C$_{2}$Ta$_{2}$Ti (C2/c, #15), N incorporated on the C sublattice, 1 in every 12 substituted by DFT (r2SCAN) => substitution energy -1.3 eV
UNi4Al (F-43m), neutral Ni-on-Al antisite, 24-atom cell by AM05 => density of states within about 0.4 eV of the Fermi energy 1.372 states/eV per atom
alpha-Bi$_{2}$Rh by EV93 => density of states within about 0.4 eV of the Fermi energy 0.366 states/eV per atom
CrGaSe$_{3}$ (P$\bar{1}$, #2) by SCAN+rVV10 => largest local spin magnetic moment μ$_{spin}$ 3.067 μ_B